First-principles data

[PBEsol] CaNiO3 (calcium nickel oxide) [R-3c]: electronic density of states near the Fermi level (within about 0.4 eV) = 0.724 states/eV per atom
[r2SCAN] Ti3Pt2NiGe3 (titanium platinum nickel germanide) [P3m1], (11-20)-oriented surface, 4.1 Å film: electron affinity (EA) = 4.07 eV
[HSE06] K2HfH6 [P-62m]: formation energy from the elements = -0.39 eV/atom
[SCAN] V2WB6 (vanadium tungsten boride) [P6/mmm], point defect W_{V}^{0}, 27-atom cell: electronic density of states near the Fermi level (within about 0.4 eV) = 0.415 states/eV per atom